DFT results

According to HSEsol, a (010)-oriented K2PbSeTe surface in P2_1/m (9.0 Å film) has an ionization energy of 4.14 eV.
According to HSE06 hybrid DFT, a (110)-oriented La2AuP2O surface in C2/m (8.0 Å film) has an ionization energy of 3.20 eV.
At the HISS level, the (100) surface of BaZnO2 in Pna21 (15.8 Å film) shows an ionization energy of 4.05 eV.
At the DFT (PBEsol) level, a (11-20)-oriented Li2HCl surface in R-3m (5.0 Å film) shows an ionization energy of 5.00 eV.
At the HISS level, a 2D sheet of BaBi2F12 in P-1 (2 layers) shows an ionization energy of 13.19 eV.
According to TM, a (010)-oriented LaO2 surface in Amm2 (7.4 Å film) has an ionization energy of 3.92 eV.
According to TASK, a 2D sheet of Sb3AsS6 (remark: doubtful) has an ionization energy of 5.50 eV.
At the HISS level, the (11-20) surface of In2Al2BAs5 in R3m (4.0 Å film) shows an ionization energy of 5.85 eV.